lithium nickel silicide (Li2Ni3Si4) (P-3m1) by r²SCAN, from the optical spectrum → plasma energy of the free electrons 5.47 eV
cesium copper sulfide (CsCu3S3) (P-62m), wavelength: 633, thickness: 10 by PBE, from the optical spectrum → plasma energy of the free electrons 3.31 eV
lithium antimonide (LiSb2) (P4/mbm) by r²SCAN, from the optical spectrum → plasma energy of the free electrons 7.41 eV
Pd-Au compound PdAu2 (I4/mmm), wavelength: 633, thickness: 10 by r²SCAN, from the optical spectrum → plasma energy of the free electrons 6.99 eV
Ni1 Po6 Y2 (Amm2) by r²SCAN+rVV10, from the optical spectrum → plasma energy of the free electrons 5.64 eV
Mg-Pt-Sn compound MgPt2Sn2 (P-4m2), wavelength: 633, thickness: 10 by PBEsol, from the optical spectrum → plasma energy of the free electrons 6.02 eV
Mg-Pd-Pt-In compound MgPdPt3In3 (R-3m), wavelength: 633, thickness: 10 by PBEsol, from the optical spectrum → plasma energy of the free electrons 6.81 eV
CaMgCd (P4/nmm), wavelength: 1000, thickness: 10 by PBEsol, from the optical spectrum → plasma energy of the free electrons 5.38 eV
scandium chromium silicide (Sc2Cr3Si4) (Pnma), wavelength: 250, thickness: 10 by r²SCAN, from the optical spectrum → plasma energy of the free electrons 1.15 eV
I1 Sb1 Sr1 (P4/nmm) by r²SCAN+rVV10, from the optical spectrum → plasma energy of the free electrons 4.46 eV
Li-In compound Li2In3 (P4/mmm) by r²SCAN, from the optical spectrum → plasma energy of the free electrons 6.81 eV
B2 Cl3 Hf2 Zr2 (R3m), wavelength: 633, thickness: 10 by r²SCAN, from the optical spectrum → plasma energy of the free electrons 2.97 eV
C1 N1 Ta2 (R-3m) by r²SCAN, from the optical spectrum → plasma energy of the free electrons 7.42 eV
magnesium niobium silicide (MgNb2Si2) (P4/mbm), wavelength: 633, thickness: 10 by PBEsol, from the optical spectrum → plasma energy of the free electrons 3.47 eV
scandium cadmium tin carbide (Sc2Cd6SnC) (R3m), wavelength: 532, thickness: 10 by PBEsol, from the optical spectrum → plasma energy of the free electrons 4.31 eV
LiCaBiTe (P4/nmm) by r²SCAN+rVV10, from the optical spectrum → plasma energy of the free electrons 4.96 eV
Zr-Ru-Be compound ZrRu2Be (Fm-3m), wavelength: 633, thickness: 10 by r²SCAN, from the optical spectrum → plasma energy of the free electrons 5.06 eV
Nb-Rh-Pd compound Nb6RhPd (Pm-3) by r²SCAN+rVV10, from the optical spectrum → plasma energy of the free electrons 2.92 eV
LiNiAl2 (Fm-3m) by r²SCAN, from the optical spectrum → plasma energy of the free electrons 6.93 eV
LiPt2B2 (I4/mmm), wavelength: 633, thickness: 10 by PBEsol, from the optical spectrum → plasma energy of the free electrons 5.10 eV
KNa2Zn2Sb4 (P4/nmm) by r²SCAN, from the optical spectrum → plasma energy of the free electrons 5.06 eV
CaBiI (P4/nmm) by r²SCAN, from the optical spectrum → plasma energy of the free electrons 5.23 eV
Li-Au compound Li2Au (I4/mcm) by r²SCAN, from the optical spectrum → plasma energy of the free electrons 6.15 eV
thorium aluminum carbide (ThAl2C2) (P6_3/mmc) by r²SCAN, from the optical spectrum → plasma energy of the free electrons 3.28 eV